r²SCAN gives a Li-on-Ga substitution next to a Li interstitial in wurtzite GaN (charge -1, atom: N with 3 Ga at 1.90 to 1.92 Å and 2 Li at 1.90 to 2.23 Å, 1.9 Å from the defect) a Bader charge of N (ground state) of -1.70 e and a change in the Bader charge of N (from the perfect crystal) of -0.09 e.
r2SCAN on r2SCAN+rVV10 geometries gives an N atom (in C2H6N; bonded to 2 C, and to In of the surface) of the adsorbed product of the step Hf(NMe2)4 → Hf(NMe2)3* + NMe2* on bare, unpassivated (110) InAs (coverage 0.64 per nm²) (remark: the product may have lower forms) a Bader charge of N (ground state) of -1.23 e, a Bader charge of N (with the core hole, counting its charge) of -1.18 e and an adsorbate's gain of Bader electrons with the core hole (which overstates the charge transfer) of 0.34.
r2SCAN on r2SCAN+rVV10 geometries predicts that an N atom (bonded to 2 C and Zr) of intact adsorbed ZrCp(NMe2)3 on Ru(0001) (clean surface) (coverage 0.99 per nm²) (remark: partly dissociated, with a bond stretched by over 18%) has a Bader charge of N (ground state) of -1.29 e.
r2SCAN on r2SCAN+rVV10 geometries predicts that an N atom (in C6H6N; bonded to H and C, and to Si of the surface) of reacted aniline (split into C6H6N (on Si) and H (on N)) on pristine β-Si<sub>3</sub>N<sub>4</sub>(10-10) (coverage 0.76 per nm²) (remark: other products may be lower) has a Bader charge of N (ground state) of -1.55 e, a Bader charge of N (with the core hole, counting its charge) of -1.38 e and an adsorbate's gain of Bader electrons with the core hole (which overstates the charge transfer) of 0.21.
r2SCAN on r2SCAN+rVV10 geometries predicts that an N atom (bonded to O and Co, and to Ir of the surface) of intact adsorbed Co(CO)3(NO) on Ir(111) surface with a 1/4 ML (2×2) oxygen overlayer in fcc hollow sites (coverage 0.98 per nm²) (remark: partly dissociated, with a bond stretched by over 18%; at best metastable, as a reacted form is lower) has a Bader charge of N (ground state) of 0.07 e, a Bader charge of N (with the core hole, counting its charge) of -0.39 e and an adsorbate's gain of Bader electrons with the core hole (which overstates the charge transfer) of 1.08.
r2SCAN on r2SCAN+rVV10 geometries predicts that an N atom (bonded to H and 2 Si, and to Hf of the surface) of intact adsorbed SiMe3(NHSiMe3) on amorphous HfO<sub>2</sub> surface at a coverage of 6.7 F atoms per nm² (coverage 0.84 per nm²) (remark: one small patch, and a learned potential made the glass; the surface is metastable, as it has a lower form) has a Bader charge of N (ground state) of -1.93 e, a Bader charge of N (with the core hole, counting its charge) of -1.56 e and an adsorbate's gain of Bader electrons with the core hole (which overstates the charge transfer) of 0.14.
r²SCAN predicts that a Cl-on-S substitution next to a N-on-S substitution in 2H-MoS<sub>2</sub> (2H polytype, at the measured lattice, charge 0, atom: N with 3 Mo at 1.99 to 2.00 Å, part of the defect) has a Bader charge of N (ground state) of -1.15 e.
r2SCAN on r2SCAN+rVV10 geometries gives an N atom (in C4H10N; bonded to 2 C, and to Ti of the surface) of the adsorbed product of the step SiH2(NEt2)2 → SiH2(NEt2)* + NEt2* on bare TiN(100) (coverage 0.86 per nm²) (remark: the program warned about the relaxation's electronic state; the product may have lower forms; the hole is probably overscreened in this small cell) a Bader charge of N (with the core hole, counting its charge) of -1.19 e and an adsorbate's gain of Bader electrons with the core hole (which overstates the charge transfer) of 0.53.